Calculated properties

When tetragonal SnZn2AuBa (space group I4mm, no. 107) is calculated with r²SCAN, the imaginary part of the interband dielectric function at 3 eV is 12 and the imaginary part of the interband dielectric function at 5 eV is 5.5. We ran r²SCAN on tetragonal Ga3Pd12Mg (space group P4/mmm, no. 123) and found that its imaginary part of the interband dielectric function at 3 eV is 12 and its imaginary part of the interband dielectric function at 5 eV is 5.5. When tetragonal Pt2ZrScCa (space group I-4m2, no. 119) is calculated with r²SCAN, the imaginary part of the interband dielectric function at 0.5 eV is 60, the imaginary part of the interband dielectric function at 0.75 eV is 36, the imaginary part of the interband dielectric function at 1 eV is 19, the imaginary part of the interband dielectric function at 1.25 eV is 13, the imaginary part of the interband dielectric function at 1.5 eV is 15 and the imaginary part of the interband dielectric function at 2 eV is 13. When monoclinic PtHf2As (space group P21/m, no. 11) is calculated with r²SCAN, the imaginary part of the interband dielectric function at 0.5 eV is 36, the imaginary part of the interband dielectric function at 0.75 eV is 34, the imaginary part of the interband dielectric function at 1 eV is 27, the imaginary part of the interband dielectric function at 1.25 eV is 24, the imaginary part of the interband dielectric function at 1.5 eV is 19 and the imaginary part of the interband dielectric function at 2 eV is 13. When Ca2Pd3Ge2 (space group C2/m) is calculated with r²SCAN, the imaginary part of the interband dielectric function at 3 eV is 9.9 and the imaginary part of the interband dielectric function at 5 eV is 5.5. We ran r²SCAN on tetragonal Sc2YCa (space group P4mm, no. 99) and found that its imaginary part of the interband dielectric function at 3 eV is 7.3 and its imaginary part of the interband dielectric function at 5 eV is 4.0. We ran r²SCAN on tetragonal Al4Ir3Fe (space group I4/mmm, no. 139) and found that its imaginary part of the interband dielectric function at 0.5 eV is 14, its imaginary part of the interband dielectric function at 0.75 eV is 7.4, its imaginary part of the interband dielectric function at 1 eV is 7.3, its imaginary part of the interband dielectric function at 1.25 eV is 8.8, its imaginary part of the interband dielectric function at 1.5 eV is 12 and its imaginary part of the interband dielectric function at 2 eV is 14. We ran r2SCAN+rVV10 on tetragonal PtBa2SbN (space group P4/mmm, no. 123) and found that its imaginary part of the interband dielectric function at 3 eV is 7.7 and its imaginary part of the interband dielectric function at 5 eV is 6.3. We ran r²SCAN on orthorhombic AlZn2AgBa2 (space group Ibam, no. 72) and found that its imaginary part of the interband dielectric function at 3 eV is 7.4 and its imaginary part of the interband dielectric function at 5 eV is 3.9. When tetragonal Ni6MoMg (space group P4/mmm, no. 123) is calculated with r²SCAN, the imaginary part of the interband dielectric function at 3 eV is 16 and the imaginary part of the interband dielectric function at 5 eV is 5.6. When tetragonal AlGa4Ag3La2 (space group P-4m2, no. 115) is calculated with r²SCAN, the imaginary part of the interband dielectric function at 3 eV is 12 and the imaginary part of the interband dielectric function at 5 eV is 6.9. We ran r²SCAN on hexagonal ZnTa4GeC2 (space group P-6m2, no. 187) and found that its imaginary part of the interband dielectric function at 0.5 eV is 70, its imaginary part of the interband dielectric function at 0.75 eV is 58, its imaginary part of the interband dielectric function at 1 eV is 44, its imaginary part of the interband dielectric function at 1.25 eV is 33, its imaginary part of the interband dielectric function at 1.5 eV is 30 and its imaginary part of the interband dielectric function at 2 eV is 17. We ran r²SCAN on monoclinic ZnRh2Ca2 (space group C2/c, no. 15) and found that its imaginary part of the interband dielectric function at 0.5 eV is 51, its imaginary part of the interband dielectric function at 0.75 eV is 32, its imaginary part of the interband dielectric function at 1 eV is 27, its imaginary part of the interband dielectric function at 1.25 eV is 23, its imaginary part of the interband dielectric function at 1.5 eV is 20 and its imaginary part of the interband dielectric function at 2 eV is 17. We ran r²SCAN on cubic NiFe4W (space group F-43m, no. 216) and found that its imaginary part of the interband dielectric function at 3 eV is 24 and its imaginary part of the interband dielectric function at 5 eV is 10. When tetragonal Sn2PdMg2 (space group I41/amd, no. 141) is calculated with r²SCAN, the imaginary part of the interband dielectric function at 0.5 eV is 46, the imaginary part of the interband dielectric function at 0.75 eV is 31, the imaginary part of the interband dielectric function at 1 eV is 21, the imaginary part of the interband dielectric function at 1.25 eV is 16, the imaginary part of the interband dielectric function at 1.5 eV is 17 and the imaginary part of the interband dielectric function at 2 eV is 37. We ran r²SCAN on orthorhombic Mg11Sr3 (space group Immm, no. 71) and found that its imaginary part of the interband dielectric function at 0.5 eV is 104, its imaginary part of the interband dielectric function at 0.75 eV is 71, its imaginary part of the interband dielectric function at 1 eV is 47, its imaginary part of the interband dielectric function at 1.25 eV is 28, its imaginary part of the interband dielectric function at 1.5 eV is 19 and its imaginary part of the interband dielectric function at 2 eV is 11. When monoclinic Al2Ba3Sb4 (space group C2/m, no. 12) is calculated with r2SCAN+rVV10, the imaginary part of the interband dielectric function at 3 eV is 14 and the imaginary part of the interband dielectric function at 5 eV is 9.1. When cubic Pd6Y2P (space group Fm-3m, no. 225) is calculated with r²SCAN, the imaginary part of the interband dielectric function at 3 eV is 11 and the imaginary part of the interband dielectric function at 5 eV is 7.0. When Mg5Rh6Sn (space group Cmmm) is calculated with r²SCAN, the imaginary part of the interband dielectric function at 0.5 eV is 46, the imaginary part of the interband dielectric function at 0.75 eV is 24, the imaginary part of the interband dielectric function at 1 eV is 16, the imaginary part of the interband dielectric function at 1.25 eV is 13, the imaginary part of the interband dielectric function at 1.5 eV is 14 and the imaginary part of the interband dielectric function at 2 eV is 14. We ran r²SCAN on K3Hg11 (space group Immm) and found that its imaginary part of the interband dielectric function at 0.5 eV is 44, its imaginary part of the interband dielectric function at 0.75 eV is 20, its imaginary part of the interband dielectric function at 1 eV is 9.9, its imaginary part of the interband dielectric function at 1.25 eV is 12, its imaginary part of the interband dielectric function at 1.5 eV is 18 and its imaginary part of the interband dielectric function at 2 eV is 14. We ran r2SCAN+rVV10 on monoclinic SnCdAg2S4 (space group Pm, no. 6) and found that its imaginary part of the interband dielectric function at 0.5 eV is 2.9, its imaginary part of the interband dielectric function at 0.75 eV is 2.3, its imaginary part of the interband dielectric function at 1 eV is 2.0, its imaginary part of the interband dielectric function at 1.25 eV is 1.6, its imaginary part of the interband dielectric function at 1.5 eV is 1.5 and its imaginary part of the interband dielectric function at 2 eV is 2.1. We ran r²SCAN on cubic perovskite SrNbO3 (space group Pm-3m) and found that its imaginary part of the interband dielectric function at 0.5 eV is 1.1, its imaginary part of the interband dielectric function at 0.75 eV is 0.29, its imaginary part of the interband dielectric function at 1 eV is 0.12, its imaginary part of the interband dielectric function at 1.25 eV is 0.05, its imaginary part of the interband dielectric function at 1.5 eV is 0.02 and its imaginary part of the interband dielectric function at 2 eV is 0.00. When TiPtSi (space group Pnma) is calculated with r²SCAN, the imaginary part of the interband dielectric function at 0.5 eV is 38, the imaginary part of the interband dielectric function at 0.75 eV is 28, the imaginary part of the interband dielectric function at 1 eV is 35, the imaginary part of the interband dielectric function at 1.25 eV is 36, the imaginary part of the interband dielectric function at 1.5 eV is 36 and the imaginary part of the interband dielectric function at 2 eV is 22. When Y3RuBr3 (space group P21/m) is calculated with r2SCAN+rVV10, the imaginary part of the interband dielectric function at 3 eV is 5.8 and the imaginary part of the interband dielectric function at 5 eV is 5.0. We ran r²SCAN on Pr3NiGa10 (space group Pmmm) and found that its imaginary part of the interband dielectric function at 0.5 eV is 38, its imaginary part of the interband dielectric function at 0.75 eV is 30, its imaginary part of the interband dielectric function at 1 eV is 31, its imaginary part of the interband dielectric function at 1.25 eV is 30, its imaginary part of the interband dielectric function at 1.5 eV is 28 and its imaginary part of the interband dielectric function at 2 eV is 27. When Ba2Si3 (space group Cmcm) is calculated with r²SCAN, the imaginary part of the interband dielectric function at 0.5 eV is 37, the imaginary part of the interband dielectric function at 0.75 eV is 33, the imaginary part of the interband dielectric function at 1 eV is 29, the imaginary part of the interband dielectric function at 1.25 eV is 15, the imaginary part of the interband dielectric function at 1.5 eV is 7.4 and the imaginary part of the interband dielectric function at 2 eV is 5.1. We ran r²SCAN on rhombohedral Al4PtYGe2 (space group R-3m, no. 166) and found that its imaginary part of the interband dielectric function at 3 eV is 16 and its imaginary part of the interband dielectric function at 5 eV is 13. We ran r²SCAN on hexagonal Ga3Ir2RhZr3 (space group P-62m, no. 189) and found that its imaginary part of the interband dielectric function at 3 eV is 18 and its imaginary part of the interband dielectric function at 5 eV is 12. We ran r²SCAN on hexagonal AlScY (space group P-62m, no. 189) and found that its imaginary part of the interband dielectric function at 0.5 eV is 29, its imaginary part of the interband dielectric function at 0.75 eV is 20, its imaginary part of the interband dielectric function at 1 eV is 19, its imaginary part of the interband dielectric function at 1.25 eV is 33, its imaginary part of the interband dielectric function at 1.5 eV is 26 and its imaginary part of the interband dielectric function at 2 eV is 14. We ran r²SCAN on tetragonal GaMnRu2 (space group P4/mmm, no. 123) and found that its imaginary part of the interband dielectric function at 3 eV is 21 and its imaginary part of the interband dielectric function at 5 eV is 8.2. We ran r²SCAN on monoclinic Ga3RuSc3 (space group C2/m, no. 12) and found that its imaginary part of the interband dielectric function at 0.5 eV is 65, its imaginary part of the interband dielectric function at 0.75 eV is 42, its imaginary part of the interband dielectric function at 1 eV is 34, its imaginary part of the interband dielectric function at 1.25 eV is 28, its imaginary part of the interband dielectric function at 1.5 eV is 22 and its imaginary part of the interband dielectric function at 2 eV is 16. When Sr4AgAu3 (space group Pmm2) is calculated with r²SCAN, the imaginary part of the interband dielectric function at 3 eV is 5.6 and the imaginary part of the interband dielectric function at 5 eV is 4.2.